## Heusler Pd₂ZrAl, r2SCAN structure
PBEsol + Boltzmann transport with a constant relaxation time results
remark: the same calculation in r2SCAN missed its lab check on Hall coefficients for a constant mean free path; the lattice has imaginary phonons at 295 K in one or more functionals
ordinary weak-field Hall coefficient at 295 K (negative if electron-like): 0.357 ×10⁻¹⁰ m³/C

## Re₃N (P6̄m2), r2SCAN structure
PBEsol + Boltzmann transport with a constant mean free path results
remark: the same calculation in r2SCAN missed its lab check
ordinary weak-field Hall coefficient at 295 K (negative if electron-like) (field along a): 0.226 ×10⁻¹⁰ m³/C
ordinary weak-field Hall coefficient at 295 K (negative if electron-like) (field along c): -1.93 ×10⁻¹⁰ m³/C
ordinary weak-field Hall coefficient at 295 K (negative if electron-like) (averaged over directions): -0.493 ×10⁻¹⁰ m³/C

## gamma-ZrH (P4₂/mmc), r2SCAN structure
r²SCAN with spin–orbit coupling + Boltzmann transport with a constant mean free path results
remark: the same calculation in r2SCAN missed its lab check; the mean Hall coefficient's sign depends on the scattering that is assumed; so anisotropic that a polycrystal's value can lie far from the mean
ordinary weak-field Hall coefficient at 295 K (negative if electron-like) (field along a): -1.04 ×10⁻¹⁰ m³/C
ordinary weak-field Hall coefficient at 295 K (negative if electron-like) (field along c): 1.67 ×10⁻¹⁰ m³/C
ordinary weak-field Hall coefficient at 295 K (negative if electron-like) (averaged over directions): -0.139 ×10⁻¹⁰ m³/C

## rock-salt LaTe (Fm-3m), r2SCAN structure
LAK + Boltzmann transport with a constant relaxation time results
remark: the same calculation in r2SCAN missed its lab check on Hall coefficients for a constant mean free path; without dispersion, so weakly bound layers or chains may lie too far apart
ordinary weak-field Hall coefficient at 295 K (negative if electron-like): -3.68 ×10⁻¹⁰ m³/C

## D011 Al₃Ni, r2SCAN structure, axes c < a < b
r²SCAN + Boltzmann transport with a constant mean free path results
remark: this method missed its lab check; a component's sign depends on the scattering that is assumed
ordinary weak-field Hall coefficient at 295 K (negative if electron-like) (field along a): 6.73 ×10⁻¹⁰ m³/C
ordinary weak-field Hall coefficient at 295 K (negative if electron-like) (field along b): 1.92 ×10⁻¹⁰ m³/C
ordinary weak-field Hall coefficient at 295 K (negative if electron-like) (field along c): 3.29 ×10⁻¹⁰ m³/C
ordinary weak-field Hall coefficient at 295 K (negative if electron-like) (averaged over directions): 3.98 ×10⁻¹⁰ m³/C

## LaIr₅ (P6/mmm), r2SCAN structure
HSE06 + Boltzmann transport with a constant mean free path results
remark: the same calculation in r2SCAN missed its lab check
ordinary weak-field Hall coefficient at 295 K (negative if electron-like) (field along a): 0.762 ×10⁻¹⁰ m³/C
ordinary weak-field Hall coefficient at 295 K (negative if electron-like) (field along c): 1.38 ×10⁻¹⁰ m³/C
ordinary weak-field Hall coefficient at 295 K (negative if electron-like) (averaged over directions): 0.967 ×10⁻¹⁰ m³/C

## LiNi₂P₂ (I4/mmm), r2SCAN structure
LAK + Boltzmann transport with a constant mean free path results
remark: the same calculation in r2SCAN missed its lab check; a component's sign depends on the scattering that is assumed
ordinary weak-field Hall coefficient at 295 K (negative if electron-like) (field along a): -2.04 ×10⁻¹⁰ m³/C
ordinary weak-field Hall coefficient at 295 K (negative if electron-like) (field along c): 0.327 ×10⁻¹⁰ m³/C
ordinary weak-field Hall coefficient at 295 K (negative if electron-like) (averaged over directions): -1.25 ×10⁻¹⁰ m³/C

## Ca6Cu2Sn7 (C2/m), r2SCAN structure, axes b < c < a
r²SCAN + Boltzmann transport with a constant mean free path results
remark: this method missed its lab check; so anisotropic that a polycrystal's value can lie far from the mean
ordinary weak-field Hall coefficient at 295 K (negative if electron-like) (averaged over directions): 11.8 ×10⁻¹⁰ m³/C

## CaNi₂Zn₃ (P6/mmm), r2SCAN structure
HSE06 + Boltzmann transport with a constant mean free path results
remark: the same calculation in r2SCAN missed its lab check; may not be converged; so anisotropic that a polycrystal's value can lie far from the mean
ordinary weak-field Hall coefficient at 295 K (negative if electron-like) (field along a): 0.841 ×10⁻¹⁰ m³/C
ordinary weak-field Hall coefficient at 295 K (negative if electron-like) (field along c): 0.267 ×10⁻¹⁰ m³/C
ordinary weak-field Hall coefficient at 295 K (negative if electron-like) (averaged over directions): 0.650 ×10⁻¹⁰ m³/C

## Ni3Ti-type TiPd₃, r2SCAN structure
PBEsol + Boltzmann transport with a constant mean free path results
remark: the same calculation in r2SCAN missed its lab check
ordinary weak-field Hall coefficient at 295 K (negative if electron-like) (field along a): 3.07 ×10⁻¹⁰ m³/C
ordinary weak-field Hall coefficient at 295 K (negative if electron-like) (field along c): 11.2 ×10⁻¹⁰ m³/C
ordinary weak-field Hall coefficient at 295 K (negative if electron-like) (averaged over directions): 5.80 ×10⁻¹⁰ m³/C

## Zr₅Pt₃ (P6₃/mcm), r2SCAN structure
PBEsol + Boltzmann transport with a constant relaxation time results
remark: the same calculation in r2SCAN missed its lab check on Hall coefficients for a constant mean free path; may not be converged; so anisotropic that a polycrystal's value can lie far from the mean
ordinary weak-field Hall coefficient at 295 K (negative if electron-like) (field along a): -0.197 ×10⁻¹⁰ m³/C
ordinary weak-field Hall coefficient at 295 K (negative if electron-like) (field along c): 7.37 ×10⁻¹⁰ m³/C
ordinary weak-field Hall coefficient at 295 K (negative if electron-like) (averaged over directions): 2.33 ×10⁻¹⁰ m³/C

## ZrRhSn (P6̄2m), r2SCAN structure
PBEsol + Boltzmann transport with a constant relaxation time results
remark: the same calculation in r2SCAN missed its lab check on Hall coefficients for a constant mean free path; so anisotropic that a polycrystal's value can lie far from the mean
ordinary weak-field Hall coefficient at 295 K (negative if electron-like) (field along a): 10.7 ×10⁻¹⁰ m³/C
ordinary weak-field Hall coefficient at 295 K (negative if electron-like) (field along c): 17.4 ×10⁻¹⁰ m³/C
ordinary weak-field Hall coefficient at 295 K (negative if electron-like) (averaged over directions): 12.9 ×10⁻¹⁰ m³/C

## BaSi (Cmcm), r2SCAN structure, axes c < a < b
PBEsol + Boltzmann transport with a constant relaxation time results
remark: the same calculation in r2SCAN missed its lab check on Hall coefficients for a constant mean free path; the mean Hall coefficient's sign depends on the scattering that is assumed; so anisotropic that a polycrystal's value can lie far from the mean
ordinary weak-field Hall coefficient at 295 K (negative if electron-like) (field along a): -32.7 ×10⁻¹⁰ m³/C
ordinary weak-field Hall coefficient at 295 K (negative if electron-like) (field along b): 51.4 ×10⁻¹⁰ m³/C
ordinary weak-field Hall coefficient at 295 K (negative if electron-like) (field along c): -14.7 ×10⁻¹⁰ m³/C
ordinary weak-field Hall coefficient at 295 K (negative if electron-like) (averaged over directions): 1.32 ×10⁻¹⁰ m³/C

## ullmannite-type PdSbS (P213), r2SCAN structure
PBEsol + Boltzmann transport with a constant relaxation time results
remark: the same calculation in r2SCAN missed its lab check on Hall coefficients for a constant mean free path; the mean Hall coefficient's sign depends on the scattering that is assumed
ordinary weak-field Hall coefficient at 295 K (negative if electron-like): -9.46 ×10⁻¹⁰ m³/C

## 413 MAX phase AlTi₄N₃, r2SCAN structure
HSE06 + Boltzmann transport with a constant mean free path results
remark: the same calculation in r2SCAN missed its lab check; a component's sign depends on the scattering that is assumed
ordinary weak-field Hall coefficient at 295 K (negative if electron-like) (field along a): 8.13 ×10⁻¹⁰ m³/C
ordinary weak-field Hall coefficient at 295 K (negative if electron-like) (field along c): 7.83 ×10⁻¹⁰ m³/C
ordinary weak-field Hall coefficient at 295 K (negative if electron-like) (averaged over directions): 8.03 ×10⁻¹⁰ m³/C

## Ti₂Rh₆B (Fm3̄m), r2SCAN structure
r²SCAN + Boltzmann transport with a constant mean free path results
remark: this method missed its lab check; the bands' parts of the mean Hall coefficient nearly cancel, so unequal scattering could change even its sign
ordinary weak-field Hall coefficient at 295 K (negative if electron-like): 0.159 ×10⁻¹⁰ m³/C